Simulation summary

Formula, Symmetry, System, Functional, Remark, Isotropic ²⁹Si hyperfine coupling a [MHz], Axial ²⁹Si hyperfine coupling b (A∥ = a + 2b) [MHz]
diamond cubic Si, Fd-3m, "Pd on Si's site, charge -1, spin 1/2, about C1 symmetry, nucleus: Si with 4 Si at 2.34 to 2.36 Å, 3.88 Å from the atom with the most spin", hybrid DFT (HSE06), "not the lowest state that a search found; the ground state is unsure; rough, as it's sensitive to the k-mesh; the isotropic part lacks core polarization", -27.7, -3.87
4H-carborundum, -, "vacancy on the Si sublattice paired with an O interstitial defect, 4H polytype, charge +1, spin 1/2, on the hexagonal site of Si, about Cs symmetry, nucleus: Si with 4 C at 1.87 to 1.90 Å, 4.57 Å from the atom with the most spin, mean of 2 alike", hybrid DFT (HSE06), "a lower, rearranged state exists; the isotropic part lacks core polarization", -9.37, -1.29
low quartz (silicon(IV) oxide), -, "Al substituting for Si paired with Ge substituting for Si, charge 0, spin 1/2, about C1 symmetry, nucleus: Si with 4 O at 1.60 to 1.62 Å, 3.89 Å from the atom with the most spin", r2SCAN on HSE06 geometries, "HSE06, which gave the structure, may spread the hole too far; the isotropic part lacks core polarization", 11.1, -0.64
β-Si3N4, P63/m, "Y on Si's site, charge -2, spin 1/2, about Cs symmetry, nucleus: Si with 4 N at 1.71 to 1.74 Å, 4.63 Å from the atom with the most spin", PBEsol on HSE06 geometries, this charge is never the stable one; the isotropic part lacks core polarization, -104, -4.37